Simulation summary

NaTaO3 perovskite, (111) film at 0% biaxial strain, space group Pnma, pseudocubic axes a ≤ b ≤ c by LDA (remark: the same calculation in r2SCAN+rVV10 missed its lab check; functionals give different space groups; r2SCAN+rVV10 missed a lab check of how strain shifts anatase's soft mode; the soft mode is very sensitive to the pseudopotentials) -> soft phonon frequency for polarization along a 98 1/cm, soft-mode frequency along the b axis 98 1/cm, soft-mode frequency along the c axis 107 1/cm, fractional soft-mode contribution to ε_ion along a 0.69, relative weight of the soft mode in the phonon part of the permittivity (E ∥ b) 0.69, proportion of the ionic dielectric response along c arising from the soft phonon 0.82
rutile TiO2 with 2 Ti replaced by Er and 1 oxygen vacancy in a supercell of 12 formula units, lowest in energy of the arrangements tried, relaxed to σij = 0, P1 space group, indexed on the ideal rutile cell with a ≤ b by LDA (remark: the same calculation in r2SCAN+rVV10 missed its lab check; the rutile cell can't hold a distortion that may lower it; functionals disagree on whether it's polar; the cell is polar, so this may be a frozen ferroelectric's response; undoped rutile TiO2 comes out much too soft) -> soft phonon frequency for polarization along a 38 1/cm, fractional soft-mode contribution to ε_ion along a 0.08
rutile-type TiO2 with 1 Lu on the Ti sublattice and 1 F on the O sublattice per 16-formula-unit cell, minimum-energy configuration among those examined, no residual stress, sp. gr. Cm, rutile parent-cell axes (a ≤ b) by LDA (remark: the same calculation in r2SCAN+rVV10 missed its lab check; the rutile cell can't hold a distortion that may lower it; the cell is polar, so this may be a frozen ferroelectric's response; undoped rutile TiO2 comes out much too soft) -> soft phonon frequency for polarization along a 37 1/cm, soft-mode frequency along the b axis 37 1/cm, soft-mode frequency along the c axis 54 1/cm, fractional soft-mode contribution to ε_ion along a 0.21, relative weight of the soft mode in the phonon part of the permittivity (E ∥ b) 0.21, proportion of the ionic dielectric response along c arising from the soft phonon 0.62
rutile TiO2 with 1 La for Ti and 1 Sb for Ti in 16 formula units, lowest arrangement found, stress-free, space group P1, the ideal rutile cell's axes a ≤ b by PBEsol (remark: the same calculation in r2SCAN+rVV10 missed its lab check; the rutile cell is partly reconstructed; the rutile cell can't hold a distortion that may lower it; the cell is polar, so this may be a frozen ferroelectric's response; undoped rutile TiO2 comes out much too soft) -> soft phonon frequency for polarization along a 68 1/cm, soft-mode frequency along the b axis 68 1/cm, soft-mode frequency along the c axis 56 1/cm, fractional soft-mode contribution to ε_ion along a 0.09, relative weight of the soft mode in the phonon part of the permittivity (E ∥ b) 0.19, proportion of the ionic dielectric response along c arising from the soft phonon 0.16
Ruddlesden-Popper Sr5Ti4O13 supercell (2 f.u.) in which Zr replaces 1 of the Ti atoms, unstressed, C2 symmetry, parent RP cell axes ordered a ≤ b by r2SCAN+rVV10 (remark: this method missed its lab check; functionals disagree on whether it's polar) -> soft phonon frequency for polarization along a 30 1/cm, soft-mode frequency along the b axis 30 1/cm, soft-mode frequency along the c axis 118 1/cm, fractional soft-mode contribution to ε_ion along a 0.22, relative weight of the soft mode in the phonon part of the permittivity (E ∥ b) 0.53, proportion of the ionic dielectric response along c arising from the soft phonon 0.21
a (001) superlattice of perovskite BaTiO3 and BaZrO3, 2 and 2 cation planes in turn, stress-free, space group Pnc2, pseudocubic axes a ≤ b by r2SCAN+rVV10 (remark: this method missed its lab check; the cell is polar, so this may be a frozen ferroelectric's response) -> soft phonon frequency for polarization along a 129 1/cm, soft-mode frequency along the b axis 129 1/cm, soft-mode frequency along the c axis 138 1/cm, fractional soft-mode contribution to ε_ion along a 0.12, relative weight of the soft mode in the phonon part of the permittivity (E ∥ b) 0.12, proportion of the ionic dielectric response along c arising from the soft phonon 0.26
anatase TiO2 with 1 Mg for Ti and 2 Sb for Ti in 16 formula units, lowest arrangement found, stress-free, space group C2, the ideal anatase cell's axes a ≤ b by PBEsol (remark: the same calculation in r2SCAN+rVV10 missed its lab check) -> soft phonon frequency for polarization along a 244 1/cm, soft-mode frequency along the b axis 244 1/cm, soft-mode frequency along the c axis 309 1/cm, fractional soft-mode contribution to ε_ion along a 0.13, relative weight of the soft mode in the phonon part of the permittivity (E ∥ b) 0.13, proportion of the ionic dielectric response along c arising from the soft phonon 0.31
rock-salt MgO:B with 4 B substituting for Mg and 2 Mg vacancies, 16 formula units, most stable configuration found, fully relaxed, monoclinic Cm, pseudocubic a ≤ b ≤ c by r2SCAN+rVV10 (remark: this method missed its lab check; the rock-salt cell is partly reconstructed) -> soft phonon frequency for polarization along a 479 1/cm, soft-mode frequency along the b axis 479 1/cm, soft-mode frequency along the c axis 282 1/cm, fractional soft-mode contribution to ε_ion along a 0.09, relative weight of the soft mode in the phonon part of the permittivity (E ∥ b) 0.09, proportion of the ionic dielectric response along c arising from the soft phonon 0.12
8-formula-unit perovskite SrZrO3 cell containing 2 Er in place of Zr and 1 vacant O site, lowest-energy ordering sampled, stress-free Pm structure, pseudocubic axes labeled so that a ≤ b ≤ c by PBEsol (remark: the same calculation in r2SCAN+rVV10 missed its lab check; the cell is polar, so this may be a frozen ferroelectric's response) -> soft phonon frequency for polarization along a 63 1/cm, soft-mode frequency along the b axis 200 1/cm, soft-mode frequency along the c axis 65 1/cm, fractional soft-mode contribution to ε_ion along a 0.14, relative weight of the soft mode in the phonon part of the permittivity (E ∥ b) 0.12, proportion of the ionic dielectric response along c arising from the soft phonon 0.11
RP-type layered perovskite Ba4Zr3O10, (001) film, in-plane biaxial strain of -2%, space group No. 64 (Cmce), axes of the ideal parent RP cell, a ≤ b by r2SCAN+rVV10 (remark: this method missed its lab check; the Ruddlesden-Popper cell can't hold tilts that may lower it; r2SCAN+rVV10 missed a lab check of how strain shifts anatase's soft mode) -> soft phonon frequency for polarization along a 128 1/cm, soft-mode frequency along the b axis 128 1/cm, soft-mode frequency along the c axis 148 1/cm, fractional soft-mode contribution to ε_ion along a 0.17, relative weight of the soft mode in the phonon part of the permittivity (E ∥ b) 0.17, proportion of the ionic dielectric response along c arising from the soft phonon 0.35
(111)-stacked superlattice of perovskite-structured BaTiO3 and BaSnO3, (m, n) = (3, 1) cation planes, stress σ = 0, SG R-3m, pc axes a ≤ b ≤ c by LDA (remark: the same calculation in r2SCAN+rVV10 missed its lab check; functionals disagree on whether it's polar) -> soft phonon frequency for polarization along a 44 1/cm, soft-mode frequency along the b axis 44 1/cm, soft-mode frequency along the c axis 44 1/cm, fractional soft-mode contribution to ε_ion along a 0.93, relative weight of the soft mode in the phonon part of the permittivity (E ∥ b) 0.93, proportion of the ionic dielectric response along c arising from the soft phonon 0.93
(Pb, F) co-doped anatase TiO2 (1 Pb_Ti + 2 F_O in 16 f.u.), lowest-energy configuration found, relaxed to zero stress, space group P-4m2, parent anatase axes with a ≤ b by PBEsol (remark: the same calculation in r2SCAN+rVV10 missed its lab check) -> soft phonon frequency for polarization along a 231 1/cm, soft-mode frequency along the b axis 231 1/cm, soft-mode frequency along the c axis 296 1/cm, fractional soft-mode contribution to ε_ion along a 0.29, relative weight of the soft mode in the phonon part of the permittivity (E ∥ b) 0.29, proportion of the ionic dielectric response along c arising from the soft phonon 0.42
(111) rs-MgO/rs-ZnO SL, (m, n) = (3, 1) cation planes, stress σ = 0, SG R-3m, pc axes a ≤ b ≤ c by r2SCAN+rVV10 (remark: this method missed its lab check) -> soft phonon frequency for polarization along a 125 1/cm, soft-mode frequency along the b axis 125 1/cm, soft-mode frequency along the c axis 125 1/cm, fractional soft-mode contribution to ε_ion along a 0.11, relative weight of the soft mode in the phonon part of the permittivity (E ∥ b) 0.11, proportion of the ionic dielectric response along c arising from the soft phonon 0.11
RP-type layered perovskite Sr4Hf3O10, (001) epilayer, biaxial strain +2%, SG P21/c, ideal R-P axes, a ≤ b by r2SCAN+rVV10 (remark: this method missed its lab check; the Ruddlesden-Popper cell can't hold tilts that may lower it; r2SCAN+rVV10 missed a lab check of how strain shifts anatase's soft mode) -> soft phonon frequency for polarization along a 43 1/cm, soft-mode frequency along the b axis 43 1/cm, soft-mode frequency along the c axis 141 1/cm, fractional soft-mode contribution to ε_ion along a 0.15, relative weight of the soft mode in the phonon part of the permittivity (E ∥ b) 0.15, proportion of the ionic dielectric response along c arising from the soft phonon 0.12
perovskite KTaO3 with 6 Nb for Ta in 8 formula units, one quasi-random cell, stress-free, space group Cm, pseudocubic axes a ≤ b ≤ c by LDA (remark: the same calculation in r2SCAN+rVV10 missed its lab check; the cell is polar, so this may be a frozen ferroelectric's response; one mode may be slightly unstable; the soft mode is very sensitive to the pseudopotentials) -> soft phonon frequency for polarization along a 76 1/cm, soft-mode frequency along the b axis 76 1/cm, soft-mode frequency along the c axis 129 1/cm, fractional soft-mode contribution to ε_ion along a 0.15, relative weight of the soft mode in the phonon part of the permittivity (E ∥ b) 0.15, proportion of the ionic dielectric response along c arising from the soft phonon 0.16
perovskite BaTiO3 with 1 La for Ba and 1 Al for Ti in 8 formula units, one quasi-random cell, stress-free, space group R3m, pseudocubic axes a ≤ b ≤ c by PBEsol (remark: the same calculation in r2SCAN+rVV10 missed its lab check; the cell is polar, so this may be a frozen ferroelectric's response) -> soft phonon frequency for polarization along a 79 1/cm, soft-mode frequency along the b axis 79 1/cm, soft-mode frequency along the c axis 79 1/cm, fractional soft-mode contribution to ε_ion along a 0.18, relative weight of the soft mode in the phonon part of the permittivity (E ∥ b) 0.18, proportion of the ionic dielectric response along c arising from the soft phonon 0.18
(B, F) co-doped anatase TiO2 (1 B_Ti + 1 F_O in 16 f.u.), stress-free P1 structure, lowest-energy arrangement identified, parent anatase axes, a ≤ b by LDA (remark: the same calculation in r2SCAN+rVV10 missed its lab check; the cell is polar, so this may be a frozen ferroelectric's response) -> soft phonon frequency for polarization along a 259 1/cm, soft-mode frequency along the b axis 255 1/cm, soft-mode frequency along the c axis 341 1/cm, fractional soft-mode contribution to ε_ion along a 0.26, relative weight of the soft mode in the phonon part of the permittivity (E ∥ b) 0.35, proportion of the ionic dielectric response along c arising from the soft phonon 0.20
anatase TiO2/GeO2 (001) superlattice, cation planes per layer: 5 and 1 alternating, stress: 0, space group: I-4m2, axes: ideal anatase cell, a ≤ b by PBEsol (remark: the same calculation in r2SCAN+rVV10 missed its lab check) -> soft phonon frequency for polarization along a 247 1/cm, soft-mode frequency along the b axis 247 1/cm, soft-mode frequency along the c axis 375 1/cm, fractional soft-mode contribution to ε_ion along a 0.55, relative weight of the soft mode in the phonon part of the permittivity (E ∥ b) 0.55, proportion of the ionic dielectric response along c arising from the soft phonon 0.49
Ba-doped rock-salt CaO (1 Ba replacing Ca in 16 formula units), relaxed to zero stress in Im-3m, pseudocubic axes chosen a ≤ b ≤ c by PBEsol (remark: the same calculation in r2SCAN+rVV10 missed its lab check) -> soft phonon frequency for polarization along a 223 1/cm, soft-mode frequency along the b axis 223 1/cm, soft-mode frequency along the c axis 223 1/cm, fractional soft-mode contribution to ε_ion along a 0.65, relative weight of the soft mode in the phonon part of the permittivity (E ∥ b) 0.65, proportion of the ionic dielectric response along c arising from the soft phonon 0.65
BaTiO3 perovskite (2 Gd_Ba + 1 Ba vacancy per 8 f.u.), lowest-energy configuration found, zero stress, space group P4mm, pseudocubic axes with a ≤ b ≤ c by LDA (remark: the same calculation in r2SCAN+rVV10 missed its lab check; functionals give different forms of the perovskite cell; the cell is polar, so this may be a frozen ferroelectric's response) -> soft phonon frequency for polarization along a 186 1/cm, soft-mode frequency along the b axis 186 1/cm, soft-mode frequency along the c axis 184 1/cm, fractional soft-mode contribution to ε_ion along a 0.33, relative weight of the soft mode in the phonon part of the permittivity (E ∥ b) 0.33, proportion of the ionic dielectric response along c arising from the soft phonon 0.30
perovskite SrTiO3 with 1 Ba for Sr and 1 Hf for Ti in 8 formula units, one quasi-random cell, stress-free, space group R3, pseudocubic axes a ≤ b ≤ c by PBEsol (remark: the same calculation in r2SCAN+rVV10 missed its lab check; the cell is polar, so this may be a frozen ferroelectric's response; omits the quantum motion that keeps real SrTiO3 non-polar) -> soft phonon frequency for polarization along a 82 1/cm, soft-mode frequency along the b axis 82 1/cm, soft-mode frequency along the c axis 82 1/cm, fractional soft-mode contribution to ε_ion along a 0.11, relative weight of the soft mode in the phonon part of the permittivity (E ∥ b) 0.11, proportion of the ionic dielectric response along c arising from the soft phonon 0.11
boron-doped anatase TiO2 (12 f.u. cell, 3 Ti → B, 1 additional B inserted interstitially), stress-free P1 structure, lowest-energy arrangement identified, parent anatase axes, a ≤ b by LDA (remark: the same calculation in r2SCAN+rVV10 missed its lab check) -> soft phonon frequency for polarization along a 462 1/cm, soft-mode frequency along the b axis 424 1/cm, soft-mode frequency along the c axis 424 1/cm, fractional soft-mode contribution to ε_ion along a 0.19, relative weight of the soft mode in the phonon part of the permittivity (E ∥ b) 0.13, proportion of the ionic dielectric response along c arising from the soft phonon 0.09
(V + Li)-doped rutile TiO2 (16-f.u. cell, Ti sites substituted with 3 V and 1 Li), minimum-energy configuration among those examined, no residual stress, sp. gr. Cm, rutile parent-cell axes (a ≤ b) by LDA (remark: the same calculation in r2SCAN+rVV10 missed its lab check; functionals disagree on whether it's polar; the cell is polar, so this may be a frozen ferroelectric's response; undoped rutile TiO2 comes out much too soft) -> soft phonon frequency for polarization along a 44 1/cm, soft-mode frequency along the b axis 44 1/cm, soft-mode frequency along the c axis 98 1/cm, fractional soft-mode contribution to ε_ion along a 0.50, relative weight of the soft mode in the phonon part of the permittivity (E ∥ b) 0.50, proportion of the ionic dielectric response along c arising from the soft phonon 0.19
perovskite CaTiO3 with 1 Sr for Ca and 1 Hf for Ti in 8 formula units, one quasi-random cell, stress-free, space group P1, pseudocubic axes a ≤ b ≤ c by LDA (remark: the same calculation in r2SCAN+rVV10 missed its lab check; the perovskite cell's tilts and polarity may come from its cation order; the cell is polar, so this may be a frozen ferroelectric's response) -> soft phonon frequency for polarization along a 57 1/cm, soft-mode frequency along the b axis 57 1/cm, soft-mode frequency along the c axis 105 1/cm, fractional soft-mode contribution to ε_ion along a 0.30, relative weight of the soft mode in the phonon part of the permittivity (E ∥ b) 0.18, proportion of the ionic dielectric response along c arising from the soft phonon 0.18
B-doped rutile TiO2 (3 B on Ti sites and 1 on interstitial sites per 16 f.u.), lowest in energy of the arrangements tried, relaxed to σij = 0, P1 space group, indexed on the ideal rutile cell with a ≤ b by PBEsol (remark: the same calculation in r2SCAN+rVV10 missed its lab check; the rutile cell can't hold a distortion that may lower it; the cell is polar, so this may be a frozen ferroelectric's response; undoped rutile TiO2 comes out much too soft) -> soft phonon frequency for polarization along a 57 1/cm, soft-mode frequency along the b axis 57 1/cm, soft-mode frequency along the c axis 143 1/cm, fractional soft-mode contribution to ε_ion along a 0.47, relative weight of the soft mode in the phonon part of the permittivity (E ∥ b) 0.49, proportion of the ionic dielectric response along c arising from the soft phonon 0.07
TiO2 in the anatase structure with 1 Ti vacancy accompanying 2 Ti-site W per 16 formula units, stress-free C2 structure, lowest-energy arrangement identified, parent anatase axes, a ≤ b by PBEsol (remark: the same calculation in r2SCAN+rVV10 missed its lab check) -> soft phonon frequency for polarization along a 210 1/cm, soft-mode frequency along the b axis 210 1/cm, soft-mode frequency along the c axis 319 1/cm, fractional soft-mode contribution to ε_ion along a 0.09, relative weight of the soft mode in the phonon part of the permittivity (E ∥ b) 0.09, proportion of the ionic dielectric response along c arising from the soft phonon 0.49
(Li_Mg)_2(F_O)_2 in rock-salt MgO, 16-f.u. cell, lowest arrangement found, stress-free, space group Fmmm, pseudocubic axes a ≤ b ≤ c by r2SCAN+rVV10 (remark: this method missed its lab check) -> soft phonon frequency for polarization along a 295 1/cm, soft-mode frequency along the b axis 422 1/cm, soft-mode frequency along the c axis 422 1/cm, fractional soft-mode contribution to ε_ion along a 0.21, relative weight of the soft mode in the phonon part of the permittivity (E ∥ b) 0.27, proportion of the ionic dielectric response along c arising from the soft phonon 0.27
Si-substituted perovskite BaTiO3 (1 Si on Ti sites per 8 formula units), stress-free, space group Cm, pseudocubic axes a ≤ b ≤ c by r2SCAN+rVV10 (remark: this method missed its lab check; functionals give different forms of the perovskite cell; functionals disagree on how polar it is; the cell is polar, so this may be a frozen ferroelectric's response) -> soft phonon frequency for polarization along a 171 1/cm, soft-mode frequency along the b axis 170 1/cm, fractional soft-mode contribution to ε_ion along a 0.52, relative weight of the soft mode in the phonon part of the permittivity (E ∥ b) 0.15, proportion of the ionic dielectric response along c arising from the soft phonon 0.15
perovskite BaTiO3 with 1 Ce for Ti in 8 formula units, stress-free, space group R3m, pseudocubic axes a ≤ b ≤ c by PBEsol (remark: the same calculation in r2SCAN+rVV10 missed its lab check; the cell is polar, so this may be a frozen ferroelectric's response) -> soft phonon frequency for polarization along a 150 1/cm, soft-mode frequency along the b axis 150 1/cm, soft-mode frequency along the c axis 150 1/cm, fractional soft-mode contribution to ε_ion along a 0.23, relative weight of the soft mode in the phonon part of the permittivity (E ∥ b) 0.23, proportion of the ionic dielectric response along c arising from the soft phonon 0.23